DFT results

compound  symmetry  method  mean electron effective mass [m_e]
C20H20AgF6N4Sb  No. 82  r2SCAN+rVV10  2.70